Computed values

ScW$_2$ (Fd$\bar{3}$m) by r²SCAN => states at the Fermi level per eV per atom of its element (Sc 3d) 1.15, states at the Fermi level per eV per atom of its element (W 5d) 0.74
Ag$_3$ZnGa (C2/m) by r²SCAN => states at the Fermi level per eV per atom of its element (Ag 4d) 0.044, states at the Fermi level per eV per atom of its element (Zn 3d) 0.004, states at the Fermi level per eV per atom of its element (Ga 4s) 0.075, states at the Fermi level per eV per atom of its element (Ga 4p) 0.46
Sr$_2$Ca$_2$Ga$_3$ (C2/m) by r²SCAN => states at the Fermi level per eV per atom of its element (Sr 4d) 0.60, states at the Fermi level per eV per atom of its element (Ca 3d) 0.32, states at the Fermi level per eV per atom of its element (Ga 4s) 0.035, states at the Fermi level per eV per atom of its element (Ga 4p) 0.60
Y$_6$ZnSe$_5$ (C2/m) by r²SCAN => states at the Fermi level per eV per atom of its element (Y 4d) 0.51, states at the Fermi level per eV per atom of its element (Zn 3d) 0.021, states at the Fermi level per eV per atom of its element (Se 4p) 0.063
Sc$_2$HfCo$_3$ (P$\bar{3}$m1) by r²SCAN => states at the Fermi level per eV per atom of its element (Sc 3d) 0.27, states at the Fermi level per eV per atom of its element (Hf 5d) 0.45, states at the Fermi level per eV per atom of its element (Co 3d) 0.16
Y$_6$PdTe$_2$ (P$\bar{6}$2m) by r2SCAN+rVV10 => states at the Fermi level per eV per atom of its element (Y 4d) 1.04, states at the Fermi level per eV per atom of its element (Pd 4d) 0.17, states at the Fermi level per eV per atom of its element (Te 5s) 0.007, states at the Fermi level per eV per atom of its element (Te 5p) 0.057
Y$_3$Mg$_9$Ag$_2$ (Immm) by r²SCAN => states at the Fermi level per eV per atom of its element (Y 4d) 1.61, states at the Fermi level per eV per atom of its element (Ag 4d) 0.037
MoCoNi$_4$ (C2/m) by r²SCAN => states at the Fermi level per eV per atom of its element (Mo 4d) 0.69, states at the Fermi level per eV per atom of its element (Co 3d) 0.85, states at the Fermi level per eV per atom of its element (Ni 3d) 0.52
Y2Ir5AlB2 (P4/mbm) by r²SCAN => states at the Fermi level per eV per atom of its element (Y 4d) 0.14, states at the Fermi level per eV per atom of its element (Ir 5d) 0.21, states at the Fermi level per eV per atom of its element (Al 3p) 0.041, states at the Fermi level per eV per atom of its element (B 2p) 0.081
YSc$_2$Rh (Immm) by r²SCAN => states at the Fermi level per eV per atom of its element (Y 4d) 0.83, states at the Fermi level per eV per atom of its element (Sc 3d) 1.07, states at the Fermi level per eV per atom of its element (Rh 4d) 0.26
NiRu$_2$Ir$_6$ (C2/m) by r²SCAN => states at the Fermi level per eV per atom of its element (Ni 3d) 1.18, states at the Fermi level per eV per atom of its element (Ru 4d) 0.91, states at the Fermi level per eV per atom of its element (Ir 5d) 0.74
YNi$_2$Zn$_2$ (I4/mmm) by r²SCAN => states at the Fermi level per eV per atom of its element (Y 4d) 0.77, states at the Fermi level per eV per atom of its element (Ni 3d) 0.41, states at the Fermi level per eV per atom of its element (Zn 3d) 0.014
Y2FeRh2Ir2B4 (Fmmm) by r²SCAN => states at the Fermi level per eV per atom of its element (Y 4d) 0.21, states at the Fermi level per eV per atom of its element (Fe 3d) 0.55, states at the Fermi level per eV per atom of its element (Rh 4d) 0.11, states at the Fermi level per eV per atom of its element (Ir 5d) 0.10, states at the Fermi level per eV per atom of its element (B 2p) 0.073
Ca$_2$AuZn$_5$ (Cmcm) by r²SCAN => states at the Fermi level per eV per atom of its element (Ca 3d) 0.59, states at the Fermi level per eV per atom of its element (Au 5d) 0.047, states at the Fermi level per eV per atom of its element (Zn 3d) 0.006
CaIrN (P4$_2$/mmc) by r²SCAN => states at the Fermi level per eV per atom of its element (Ca 3d) 0.11, states at the Fermi level per eV per atom of its element (Ir 5d) 0.49, states at the Fermi level per eV per atom of its element (N 2p) 0.20
Hf$_6$CO (C2/m) by r²SCAN => states at the Fermi level per eV per atom of its element (Hf 5d) 0.61, states at the Fermi level per eV per atom of its element (C 2p) 0.12, states at the Fermi level per eV per atom of its element (O 2p) 0.039
Sc$_2$RhGa$_5$ (I4/mmm) by r²SCAN => states at the Fermi level per eV per atom of its element (Sc 3d) 0.68, states at the Fermi level per eV per atom of its element (Rh 4d) 0.68, states at the Fermi level per eV per atom of its element (Ga 4s) 0.074, states at the Fermi level per eV per atom of its element (Ga 4p) 0.19
Mg6Ag2Ga (Immm) by r²SCAN => states at the Fermi level per eV per atom of its element (Ag 4d) 0.027, states at the Fermi level per eV per atom of its element (Ga 4s) 0.066, states at the Fermi level per eV per atom of its element (Ga 4p) 0.47
CrRh (C2/m) by r²SCAN => states at the Fermi level per eV per atom of its element (Cr 3d) 0.67, states at the Fermi level per eV per atom of its element (Rh 4d) 0.62
ScNi15Zn4 (P4/mmm) by r²SCAN => states at the Fermi level per eV per atom of its element (Sc 3d) 0.30, states at the Fermi level per eV per atom of its element (Ni 3d) 0.67, states at the Fermi level per eV per atom of its element (Zn 3d) 0.023
MgPdAl2 (Cmcm) by r²SCAN => states at the Fermi level per eV per atom of its element (Pd 4d) 0.12, states at the Fermi level per eV per atom of its element (Al 3p) 0.36
FeV$_2$Te$_4$ (C2/m) by r²SCAN => states at the Fermi level per eV per atom of its element (Fe 3d) 0.85, states at the Fermi level per eV per atom of its element (V 3d) 0.44, states at the Fermi level per eV per atom of its element (Te 5s) 0.007, states at the Fermi level per eV per atom of its element (Te 5p) 0.099
MnAu$_8$ (I4/mmm) by r²SCAN => states at the Fermi level per eV per atom of its element (Mn 3d) 0.29, states at the Fermi level per eV per atom of its element (Au 5d) 0.099
Y6MgS8 (Fm-3m) by r²SCAN => states at the Fermi level per eV per atom of its element (Y 4d) 0.55, states at the Fermi level per eV per atom of its element (S 3p) 0.051